DFT results

RbNi₃AlO₈ (R3m) / r2SCAN+rVV10 / bulk modulus B0: 65 GPa
TaWNi₂B₂ (P2₁/m) / r²SCAN / bulk modulus B0: 312 GPa
Zr₂CuHg (Fm3̄m) / r²SCAN / bulk modulus B0: 119 GPa
K₃Nb₃Si₂O₁₃ (P31c) / r2SCAN+rVV10 / bulk modulus B0: 109 GPa
BiAuTe₂ (Pnma) / r2SCAN+rVV10 / bulk modulus B0: 23 GPa
RbAlF₄ (P6̄2m) / r2SCAN+rVV10 / bulk modulus B0: 44 GPa
LaB₃O₆ (C2/c) / r²SCAN / bulk modulus B0: 128 GPa
EuRe2B6 (Cmmm) / PBE / bulk modulus B0: 229 GPa